DFT results

| compound | symmetry | system | functional | remark | result |
|---|---|---|---|---|---|
| HfV6Ga6 | Immm | neutral Ga vacancy (13-fold site), 26-atom cell | r²SCAN | - | density of states within about 0.4 eV of the Fermi energy 0.824 states/eV per atom |
| Pt6PdSn | P4/mmm | - | GGA-PBEsol | - | density of states within about 0.4 eV of the Fermi energy 0.995 states/eV per atom |
| Rh6SrGe3Si | P-6m2 | - | revTPSS | - | density of states within about 0.4 eV of the Fermi energy 0.407 states/eV per atom |
| AgPt2Y5 | Fmmm | Co-for-Pt substitution (Co(Pt)), 1 of 8 replaced | GGA-PBEsol | - | density of states within about 0.4 eV of the Fermi energy 1.024 states/eV per atom |
| CsCl-type PbLi | - | neutral Li antisite on the Pb site (Li(Pb)), supercell size: 32 atoms | r²SCAN | - | density of states within about 0.4 eV of the Fermi energy 0.334 states/eV per atom |
| TaZrHfS6 | P312 | - | DFT-LDA | - | density of states within about 0.4 eV of the Fermi energy 0.401 states/eV per atom |
| Ti2ZnSn | P4/mmm | neutral Sn vacancy, 32-atom cell | DFT-LDA | - | density of states within about 0.4 eV of the Fermi energy 0.950 states/eV per atom |
| W6Ta5Hf | C2/m | neutral Ta antisite on the W site (Ta(W)) (14-fold site), supercell size: 24 atoms | GGA-PBEsol | - | density of states within about 0.4 eV of the Fermi energy 0.898 states/eV per atom |
| TaSi2 | P3_112 | Ir-for-Si substitution (Ir(Si)), 1 of 18 replaced | GGA-PBEsol | - | density of states within about 0.4 eV of the Fermi energy 0.361 states/eV per atom |
| Pt2MnZr | I4/mmm | - | r²SCAN | - | density of states within about 0.4 eV of the Fermi energy 0.557 states/eV per atom; spin polarisation near the Fermi level -36.39 %; max. atomic spin moment ms 4.102 Bohr magnetons |
| MoW5Ta | Fmm2 | vanadium-for-W substitution (site 1 of 5), doped with 10% vanadium | r²SCAN+SOC | - | density of states within about 0.4 eV of the Fermi energy 0.450 states/eV per atom |
| Au8Pd4Ca | C2/m | - | mBEEF | - | density of states within about 0.4 eV of the Fermi energy 0.395 states/eV per atom |
| Au2NiSc3 | P4/mmm | Cu-for-Au substitution (Cu(Au)), 1 of 8 replaced | HSE | - | density of states within about 0.4 eV of the Fermi energy 0.519 states/eV per atom |
| AuTi3C | Pm-3m | Hf-for-Ti substitution (Hf(Ti)), 1 of 21 replaced | r²SCAN+SOC | - | density of states within about 0.4 eV of the Fermi energy 0.585 states/eV per atom |
| La2AsSb | R-3m | - | N12-SX | doubtful: the average over energy may be far from the value at the Fermi level itself, and can even change the other way | density of states within about 0.4 eV of the Fermi energy 0.103 states/eV per atom |
| Hf2BTe | R-3m | neutral Te antisite on the B site (Te(B)), supercell size: 28 atoms | r²SCAN | - | density of states within about 0.4 eV of the Fermi energy 0.316 states/eV per atom |